Computed values

With r2SCAN+rVV10, we obtain for Fm-3m Ir(110) on F-43m GaP(110) a shortest distance across of 2.20 Å and an interface dipole of 0.424 eV. Calculations on Mg(0001) grown on La2O2Te(101), coincidence cell 4 with r2SCAN+rVV10 (remark: this method failed a lab check: work of separation) yield a work of separation of 0.670 J/m². Calculations on the interface of BaSnO3 with SrHf0.75Sn0.25O3 on a (001) Ba0.5Pb0.5SnO3 substrate with a dielectric-dependent hybrid with spin–orbit coupling yield a hole barrier from the first layer into the second of 0.0404 eV, a calculated first layer's gap of 3.18 eV and a calculated second layer's gap of 6.57 eV. Calculations on BP(110) grown on AgCl(110) with r2SCAN+rVV10 yield a work of separation of 1.17 J/m², a shortest distance across of 1.91 Å and an interface dipole of 0.930 eV. Calculations on TiN(100) grown on PrN(100) with r2SCAN+rVV10 yield a shortest distance across of 1.86 Å and an interface dipole of 0.0829 eV. Calculations on Fm-3m NiSi2(110) on P-1 In4Sn3O12(100) with r2SCAN+rVV10 with HSE06 band edges (remark: this method failed a lab check: a barrier's change between two metals on one substrate) yield an electron barrier of -0.564 eV and a hole barrier of 3.34 eV. With r2SCAN+rVV10 with HSE06 band edges, we obtain for the Pb(100)/1L WSe2 junction (remark: this method failed a lab check: a barrier's change between two contacts, against spectra) an electron barrier of 0.649 eV and a hole barrier of 1.10 eV. Calculations on P63/mmc Ta2GaC(0001) on P63mc CdS(0001)A with r2SCAN+rVV10 (remark: this method failed a lab check: work of separation) yield a work of separation of 2.44 J/m². Calculations on the interface of SrZrO3 with YInO3 on a (001) SrZr0.25Sn0.75O3 substrate with a dielectric-dependent hybrid with spin–orbit coupling (remark: this method failed a lab check: barrier for electrons) yield an electron barrier from the first layer into the second of -0.497 eV. Calculations on the interface of Si0.21875Ge0.78125 with Ge on a (001) Ge substrate with HSE06 with spin–orbit coupling yield an electron barrier from the first layer into the second of 0.0388 eV, a hole barrier from the first layer into the second of -0.136 eV, a calculated first layer's gap of 0.813 eV and a calculated second layer's gap of 0.716 eV. With r2SCAN+rVV10, we obtain for the VSe2/1L InSe junction a unrelaxed work of separation of 0.249 J/m², a spacing of 3.42 Å, a work function of the contact of 5.23 eV and a change of vacuum level on adding the sheet of -0.100 eV. With r2SCAN with HSE06 band edges, we obtain for LaSi2 on InAlAs2(110) (remark: this method failed a lab check: a barrier's change between two contacts on one III–V crystal; this method failed a lab check: a barrier's change between two nitrides or other such compounds on Si or Ge) an electron barrier of 0.333 eV and a hole barrier of 1.03 eV.